Computed values

We ran DD-RSH-CAM on AsOF (P1̄, #2) (4 GPa) and found that its computed energy band gap is 6.2 eV.
When GaAlB3N5 (R3m) (at 5 GPa) is calculated with TASK, the computed energy band gap is 3.5 eV.
We ran WC on Zn4VPN6 (Cm) and found that its computed energy band gap is 1.2 eV.
We ran DFT (LDA) on LiRuF₆ (R3̄, #148) and found that its computed energy band gap is 0.8 eV.
We ran RS-DDH on AlBAs₂ (P4̄m2, #115) (+1.5% (001) biaxial strain, out-of-plane dimension fixed) and found that its computed energy band gap is 1.2 eV.
We ran M11 on NaBC (P6₃/mmc, #194) and found that its computed energy band gap is 5.7 eV.
When TlSbF6 (R-3m) is calculated with QSGW, the computed energy band gap is 9.0 eV.
When wurtzite InN (P63mc) (+1.5% shear strain between [1-100] and [0001]) is calculated with vdW-DF3-opt1, the computed energy band gap is 0.0 eV. In experiments on unstrained InN (P63mc), the band gap is 0.7 eV (approximate).